DFT (PBEsol) predicts that neutral antisite gold on the iridium sublattice (site 3 of 3) in orthorhombic Ir5AuZn6 (Immm, #71) (24-atom supercell) has an electronic density of states near the Fermi level (within about 0.4 eV) of 0.375 states/eV per atom.
DFT (r2SCAN) predicts that tetragonal Ta2MnCuPt12 (I4/mmm, #139) has an electronic density of states near the Fermi level (within about 0.4 eV) of 0.588 states/eV per atom, an electron spin polarization in an energy window around EF of 4.68 %, a largest atomic spin magnetic moment of 4.184 μB and an enthalpy of mixing ΔH_mix from the P4/mmm end members TaMnPt6 and TaCuPt6 of 2.684 meV/atom.
DFT (PBEsol) predicts that a silicon-on-aluminum substitution (next to 2 Al and 10 Ni) in orthorhombic Ni13Al3 (Amm2, #38) (1 of 6 replaced) has an electronic density of states near the Fermi level (within about 0.4 eV) of 1.456 states/eV per atom, an electron spin polarization in an energy window around EF of -7.24 % and a largest atomic spin magnetic moment of 0.102 μB.
DFT (PBEsol) gives monoclinic PtPd2Ni5Ge8 (Pm, #6) an electronic density of states near the Fermi level (within about 0.4 eV) of 0.311 states/eV per atom.